DFT results

At the r2SCAN meta-GGA level, PuCs2Cl6 [P-3m1] shows a calculated band gap of 1.15 eV.